Formula; Symmetry; Case; Functional; Work function φ [eV]
NbMoN₃; #63; (001) surface; r2SCAN; 4.3